Calculated properties

r2SCAN shifted to the HSE06 gap gives C₂O₆Rb₂Zn [C2/m] a refractive index n (λ → ∞) of 1.57, an ion-clamped dielectric constant of 2.47, a RI at 589 nm of 1.58, a birefringence in the long-wavelength limit of 0.125, a birefringence at a wavelength of 589 nm of 0.132 and an Abbe number Vd of 61. r2SCAN gives Cr₄MoNb [F4̄3m] a first-neighbor distance r(Cr–Cr) of 2.42 angstrom, a Mo–Cr nearest-neighbor distance of 2.84 angstrom and a Nb–Cr nearest-neighbor distance of 2.84 angstrom.